{"compound": "Ti5VAlC3", "space_group": "R3m", "method": "PET-OMat-S (machine-learned potential)", "Hill-averaged shear modulus GH [GPa]": 81.64, "Hill-averaged Young's modulus [GPa]": 206.8, "c11 [GPa]": 299.4, "c12 [GPa]": 94.61, "c13 [GPa]": 69.56, "c33 [GPa]": 266.9}
{"compound": "BaZrTi2O7", "space_group": "C2", "method": "rigid-ion Morse (force field)", "Hill-averaged shear modulus GH [GPa]": 48.47, "Hill-averaged Young's modulus [GPa]": 124.5, "νH": 0.285, "aggregate compressional wave velocity VP [km s⁻¹]": 6.100, "speed of sound (shear waves, polycrystal) [km s⁻¹]": 3.346, "elastic-constant Debye temperature TD [K]": 448.2}
{"compound": "yttrium gallium oxide Y3GaO", "space_group": "Pm-3m", "method": "MACE-MPA-0 (machine-learned potential)", "Hill-averaged shear modulus GH [GPa]": 44.43, "Hill-averaged Young's modulus [GPa]": 112.5, "c11 [GPa]": 150.2, "c12 [GPa]": 45.30, "c44 [GPa]": 39.76, "νH": 0.266}
{"compound": "Zr3AlSe", "space_group": "Cmcm", "system": "on the lattice of Zr3AlS", "method": "PET-OMAD-S (machine-learned potential)", "remark": "doubtful: it relaxed to a cell whose proportions differ from the given one's by over 8%", "Hill-averaged shear modulus GH [GPa]": 25.60, "Hill-averaged Young's modulus [GPa]": 71.98, "νH": 0.406, "aggregate compressional wave velocity VP [km s⁻¹]": 5.006, "speed of sound (shear waves, polycrystal) [km s⁻¹]": 1.994, "elastic-constant Debye temperature TD [K]": 249.6}